First-principles data

monoclinic hafnium oxide in P2_1/c, N interstitial paired with a Zr substitutional on Hf, charge 0, spin 1/2, about C1 symmetry, nucleus: Hf with 7 O at 2.09 to 2.29 Å and 1 N at 2.18 Å, 2.18 Å from the atom with the most spin by r²SCAN on HSE06 geometries (remark: this charge is never the stable one) => net spin on the atom (in its Voronoi cell) -0.003 electrons